Simulation summary

Crystal, Space group, Case, Method, Remark, Result, measured
B2 MgLa, -, -, DFT-PBE, -, density 4.348 g/cm³; mean distance to the nearest neighbour 3.434 Å; lattice constant a 3.965 Å; mean distance from the La site to its 8 nearest neighbours 3.434 Å, a = 3.98 Å (B2)
InGaNSb, "P3m1, no. 156", -, DFT-PBE, without LO-TO splitting, highest zone-center phonon 505 cm⁻¹, -
In3N2Sb, Imm2, -, MACE-MPA-0 (machine-learned potential), -, formation energy 0.1 eV per atom, -
Tl3AsSe2S, "Cm, no. 8", -0.8% uniaxial strain along [001], DFT-PBE, -, lattice constant a 7.873 Å; lattice constant b 10.09 Å; lattice constant c 6.320 Å; density 6.712 g/cm³; mean distance to the nearest neighbour 2.641 Å; shortest distance from Tl to its first shell of neighbours 3.017 Å, -